{"formula": "clean Ru(0001) surface", "case": "reaction Ti(NMe2)4 → Ti(NMe2)3* + NMe2* (Ti(NMe2)4 = tetrakis(dimethylamido)titanium) at a full inhibitor layer of butanethiol (bound by BuSH → C4H9S* + ½ H2; 5.7 per nm²), cell footprint 1.57 nm²", "xc": "r2SCAN+rVV10", "remark": "not checked against measurements; a surface atom is drawn up, over an unknown barrier; the top may be a constrained point on the way into the layer", "transition-state energy (relative to the separated reactants) [eV]": 7.07, "shift of the transition-state energy by the inhibitor (inhibited less uninhibited surface, each at its best site) [eV]": 10.06}
{"formula": "two H sitting in one O vacancy of amorphous In-Ga-Zn oxide having In:Ga:Zn = 2:1:2", "xc": "DD-PBE0", "remark": "a learned potential made the glass; not checked against measurements", "standard deviation over sites of the transition level (+2/0) [eV]": 0.10, "standard deviation over sites of the transition level (+2/0, after any downhill hop at each charge) [eV]": 0.16}